| Compound | Space group | Method | Result |
|---|---|---|---|
| Ga₄B₂As₅Sb | P3m1 | DFT-PBEsol | single-crystal elastic constant C44 40.33 GPa; ν_H 0.245; H_V (empirical estimate) 7.127 GPa; longitudinal sound speed in the polycrystalline material 5.095 km s⁻¹; transverse wave speed c_T in a polycrystalline solid 2.960 km s⁻¹; Debye temperature from elastic wave velocities 357.5 K |
| ordered Tl₂S₂.₅Te₀.₅ | I4/m | SevenNet-l3i5 (machine-learned potential) | single-crystal elastic constant C44 10.03 GPa; ν_H 0.344; longitudinal sound speed in the polycrystalline material 2.661 km s⁻¹; transverse wave speed c_T in a polycrystalline solid 1.299 km s⁻¹; Debye temperature from elastic wave velocities 145.9 K |
| ordered Cd₀.₅Zn₀.₅S₀.₇₅Se₀.₂₅ | R3m | Stillinger-Weber (force field) | single-crystal elastic constant C44 36.96 GPa; ν_H 0.265; longitudinal sound speed in the polycrystalline material 5.084 km s⁻¹; transverse wave speed c_T in a polycrystalline solid 2.875 km s⁻¹; Debye temperature from elastic wave velocities 334.4 K |
| ordered Mg₃Ga₀.₅Al₀.₅ | P4/mmm | PET-OMAD-S (machine-learned potential) | single-crystal elastic constant C44 26.94 GPa; ν_H 0.265; longitudinal sound speed in the polycrystalline material 5.391 km s⁻¹; transverse wave speed c_T in a polycrystalline solid 3.048 km s⁻¹; Debye temperature from elastic wave velocities 370.2 K |
| Ti2MnCoSb2 | R3m | SevenNet-0 (machine-learned potential) | single-crystal elastic constant C44 41.04 GPa; ν_H 0.356; longitudinal sound speed in the polycrystalline material 4.761 km s⁻¹; transverse wave speed c_T in a polycrystalline solid 2.248 km s⁻¹; Debye temperature from elastic wave velocities 293.3 K |
| Sc₅Ag₄Zn | P4/mmm | MACE-MPA-0 (machine-learned potential) | single-crystal elastic constant C44 48.21 GPa; ν_H 0.290; longitudinal sound speed in the polycrystalline material 4.400 km s⁻¹; transverse wave speed c_T in a polycrystalline solid 2.393 km s⁻¹; Debye temperature from elastic wave velocities 292.3 K |
| Hf₂Se₃ | R3̄ | PET-MAD-S 1.6 (machine-learned potential) | single-crystal elastic constant C44 60.98 GPa; ν_H 0.228; longitudinal sound speed in the polycrystalline material 4.048 km s⁻¹; transverse wave speed c_T in a polycrystalline solid 2.402 km s⁻¹; Debye temperature from elastic wave velocities 278.4 K |
| Hf₅Pt₃ | P4/mmm | PET-OMat-S (machine-learned potential) | single-crystal elastic constant C44 51.74 GPa; ν_H 0.369; longitudinal sound speed in the polycrystalline material 3.642 km s⁻¹; transverse wave speed c_T in a polycrystalline solid 1.660 km s⁻¹; Debye temperature from elastic wave velocities 207.7 K |